Relaxed structures from a DFT study of atomic C adsorbed on Al/Sc-terminated Al3Sc(111) precovered with 14.6 N per nm²

They can include metastable forms and reference structures, such as a clean host or a free molecule. Learned potentials proposed many of the starting structures, and made any amorphous part.

A slab (Al48CN17Sc16), relaxed in rev-vdW-DF2 with the first 32 atoms held:
82
Lattice="11.5808 0 0 -5.7904 10.0292 0 0 0 22.5" pbc="T T F"
Sc 0 0 6
Al 2.895 0 6
Sc 5.79 0 6
Al 8.686 0 6
Al -1.448 2.507 6
Al 1.448 2.507 6
Al 4.343 2.507 6
Al 7.238 2.507 6
Sc -2.895 5.015 6
Al 0 5.015 6
Sc 2.895 5.015 6
Al 5.79 5.015 6
Al -4.343 7.522 6
Al -1.448 7.522 6
Al 1.448 7.522 6
Al 4.343 7.522 6
Al 1.448 0.836 8.364
Al 4.343 0.836 8.364
Al 7.238 0.836 8.364
Al 10.133 0.836 8.364
Sc 0 3.343 8.364
Al 2.895 3.343 8.364
Sc 5.79 3.343 8.364
Al 8.686 3.343 8.364
Al -1.448 5.85 8.364
Al 1.448 5.85 8.364
Al 4.343 5.85 8.364
Al 7.238 5.85 8.364
Sc -2.895 8.358 8.364
Al 0 8.358 8.364
Sc 2.895 8.358 8.364
Al 5.79 8.358 8.364
Al 7.352 4.128 10.544
Al 5.854 1.698 10.612
Al 4.349 4.208 10.593
Al 2.868 6.71 10.582
Al 1.412 4.173 10.709
Al -1.312 9.247 10.668
Al 1.548 9.167 10.7
Al 4.351 9.162 10.708
Sc 2.9 1.684 10.825
Al -1.519 4.073 10.792
Sc 0.021 6.674 10.79
Al -0.172 1.613 10.876
Sc 5.761 6.599 10.917
Al -4.506 9.259 10.927
Al -2.945 6.611 10.952
Sc 8.467 1.564 11.959
C 1.261 0.91 12.144
N 5.05 4.874 12.334
N 6.377 1.795 12.432
N -1.656 9.608 12.512
N 1.057 4.355 12.623
N 2.215 9.467 12.648
Al -1.663 7.81 12.914
Sc 3.004 5.008 12.97
N -3.169 6.74 13.021
Al 1.944 7.607 12.993
Al 5.164 3.039 13.077
N 0.072 7.23 13.138
N 3.368 2.47 13.264
Al 1.433 2.639 13.299
Al 2.887 0.527 13.437
Sc 8.507 4.628 13.366
Sc 0.274 9.954 13.375
Al -0.123 5.422 13.547
N 8.9 2.105 13.992
Al 5.702 5.396 14.023
N 3.008 6.631 14.152
Sc 0.238 0.241 14.347
Al -4.106 7.728 14.284
N 6.423 3.826 14.411
Al 8.588 0.19 14.493
N -1.448 4.705 14.5
Al -1.158 2.935 14.636
N -3.696 9.416 14.627
N 0.434 2.197 14.745
Al 7.169 2.245 14.721
N 5.947 6.958 14.788
Al 4.301 7.697 14.858
N 6.857 0.529 15.109
N 4.278 9.445 15.059
